DFT results

| Crystal | Theory | Remark | WF_eff [eV] |
|---|---|---|---|
| amorphous ZrO₂/crystalline WYN₂ interface, with 4.5 O/nm² at the interface | DFT (r2SCAN) | a learned potential made the glass; this method failed its lab check | 3.663 |